{"compound": "hexagonal Co3Ge2SiTi3", "space_group": "P-6, hexagonal", "method": "DFT (PBE)", "volume [Å³ per atom]": 13.5}
{"compound": "In5PAs2Sb2", "space_group": "Imm2", "method": "MACE-MPA-0+D3(BJ) (machine-learned potential)", "shear modulus (Hill average) [GPa]": 18.38, "Young's modulus (Hill average) [GPa]": 49.24, "Poisson's ratio (Hill average)": 0.339, "Vickers hardness (empirical estimate) [GPa]": 2.776, "longitudinal speed of sound in a polycrystal [km/s]": 3.713, "transverse speed of sound in a polycrystal [km/s]": 1.831}
{"compound": "CdMoO6Se", "system": "two-dimensional (2D) nanosheet, -1.5% biaxial strain in its plane", "method": "DFT (PBEsol)", "hole mass (harmonic mean over directions) [m_e]": 2.731, "energy relative to the unstrained cell [meV/atom]": 3.909, "mean in-plane stress, positive in tension [N/m]": -2.143}
{"compound": "Mo2S3Te", "space_group": "Ima2", "method": "MACE-MPA-0 (machine-learned potential)", "remark": "without LO-TO splitting", "highest zone-center phonon [cm⁻¹]": 361}
{"compound": "zinc-blende ZnSe", "space_group": "F-43m", "system": "+3% biaxial strain in the (111) plane, other dimensions held", "method": "Stillinger-Weber (force field)", "energy relative to the unstrained cell [meV/atom]": 19.44, "mean in-plane stress, positive in tension [GPa]": 4.517}
{"compound": "tetragonal Si3Sn", "space_group": "P-4m2, tetragonal", "method": "PBE0", "calculated smallest direct gap [eV]": 1.799}
{"compound": "body-centered cubic Mo", "method": "DFT-LDA", "remark": "doubtful: it includes the strain energy of another functional's geometry", "energy relative to the fcc structure [meV/atom]": -419.1}
{"compound": "trigonal Al2As3In4P3", "space_group": "P3m1, trigonal", "method": "PBEsol0", "calculated smallest direct gap [eV]": 1.758}
{"compound": "Y2Ru3Ni", "space_group": "R-3m", "system": "+2% biaxial strain in the (11-20) plane", "method": "DFT (PBEsol)", "volume [Å³ per atom]": 16.9}
{"compound": "body-centered cubic Ta", "system": "at 10 GPa", "method": "DFT (PBE)", "density of states within about 0.2 eV of the Fermi level [states/eV per atom]": 1.281, "mean Fermi velocity [10⁵ m/s]": 6.245, "Drude plasma energy (mean over directions) [eV]": 9.222, "resistivity times mean free path, ρλ (mean over directions) [10⁻¹⁶ Ω m²]": 4.072, "experimental value": "Ta (Im-3m) at ambient pressure: plasma energy = 6.2 eV"}
{"compound": "rhombohedral HgMgPb3Te5", "space_group": "R3m, rhombohedral", "system": "+2.4% uniaxial strain along [0001]", "method": "DFT (PBE)", "volume [Å³ per atom]": 32.6}
{"compound": "pretulite (O4PSc)", "method": "HSE06 hybrid DFT", "calculated smallest direct gap [eV]": 7.135}
{"compound": "rhombohedral Co3GeRuSi3", "space_group": "R3, rhombohedral", "method": "DFT (PBE)", "lattice constant a [Å]": 6.420, "lattice constant c [Å]": 8.024, "density [g/cm³]": 7.561, "mean distance to the nearest neighbour [Å]": 2.347, "shortest distance from Ru to its first shell of neighbours [Å]": 2.419, "longest distance from Ru to its first shell of neighbours [Å]": 2.854}
{"compound": "hexagonal FeS6Ta3", "space_group": "P6322, hexagonal", "method": "DFT (PBEsol)", "volume [Å³ per atom]": 15.9}
{"compound": "tetragonal InN2Y", "space_group": "P4/nmm, tetragonal", "method": "AM05", "calculated smallest direct gap [eV]": 0.685}
{"compound": "Ge3Si", "space_group": "P-6m2", "system": "+3% uniaxial strain along [0001]", "method": "Tersoff (force field)", "energy relative to the unstrained cell [meV/atom]": 9.254, "uniaxial stress, positive in tension [GPa]": 4.504}
{"compound": "orthorhombic AgCCd2Cl", "space_group": "Imma, orthorhombic", "system": "Cm order", "method": "PET-OMAD-S (machine-learned potential)", "formation energy [eV per atom]": 0.30}
{"compound": "rhombohedral Fe2O3", "space_group": "R-3c, rhombohedral", "system": "+1.6% biaxial strain in the (0001) plane", "method": "PET-OMat-S (machine-learned potential)", "energy relative to the unstrained cell [meV/atom]": 6.023, "mean in-plane stress, positive in tension [GPa]": 5.625}
{"compound": "CdSb", "space_group": "Pbca", "method": "DFT (PBE)", "lattice constant a [Å]": 6.597, "lattice constant b [Å]": 8.415, "lattice constant c [Å]": 8.720, "density [g/cm³]": 6.426, "mean distance to the nearest neighbour [Å]": 2.854, "shortest distance from Sb to its first shell of neighbours [Å]": 2.854, "experimental value": "a = 6.471 Å (286 K, on the paper's own axes), density = 6.92 g/cm³ (300 K)"}
{"compound": "TaWTe4", "space_group": "P-6m2", "system": "-3% biaxial strain in the (0001) plane, other dimensions held", "method": "rev-vdW-DF2", "density of states within about 0.2 eV of the Fermi level [states/eV per atom]": 0.701, "mean in-plane stress, positive in tension [GPa]": -4.950}
{"compound": "monoclinic CrNaNbO5", "space_group": "C2/c, monoclinic", "method": "PBE+U", "volume [Å³ per atom]": 13.8}
{"compound": "trigonal GeO4Si", "space_group": "P321, trigonal", "system": "at 6 GPa", "method": "r2SCAN meta-GGA", "lattice constant a [Å]": 4.836, "lattice constant c [Å]": 8.827, "density [g/cm³]": 3.059, "mean distance to the nearest neighbour [Å]": 1.646, "shortest distance from Ge to its first shell of neighbours [Å]": 1.698, "longest distance from Ge to its first shell of neighbours [Å]": 1.731}
{"compound": "Hf2ZrTiO8", "space_group": "Pmm2", "method": "DFT (PBE)", "calculated smallest direct gap [eV]": 2.410}
{"compound": "cubic PbTiO3", "space_group": "Pm-3m", "system": "started as Pm-3m", "method": "WC", "calculated smallest direct gap [eV]": 1.631}